crystal, symmetry, system, theory, remark, result
CsLaCdTe3, Cmcm, -, SevenNet-l3i5 (machine-learned potential), -, E_form -1.2 eV atom⁻¹
WVRu6, "P-6m2, hexagonal", -, DFT (PBEsol), -, bulk modulus B0 322 GPa
Zr4PtCu, "I422, tetragonal", -, EAM (force field), -, volume 20 A^3/atom
CuAgAl2Se2Te2, "P1, triclinic", -, DFT (PBEsol), -, bulk modulus B0 60 GPa
Be2Cd2STe3, "Pmm2, orthorhombic", -, r2SCAN meta-GGA, -, harmonic mean of the directional hole effective masses 0.322 m_e
Sr2ZnHg3Al4, "Amm2, orthorhombic", -, DFT (PBEsol), -, mean density of states in a window of roughly ±0.4 eV centred on EF 0.351 states/eV per atom; frequency of the highest optical mode at Γ in the computed cell 271.2 cm-1; mixing enthalpy with respect to I4/mmm SrZn2Al2 and I4/mmm SrHg2Al2 -8.108 meV per atom
Fr3At2IBr3Cl3, "Cm, monoclinic", -, TASK, doubtful, harmonic mean of the directional hole effective masses 1.675 m_e
TaPt2S3Se3, "P3m1, trigonal", uniaxial strain ∥ [1-100]: -1.6%, rVV10, -, volume 21 A^3/atom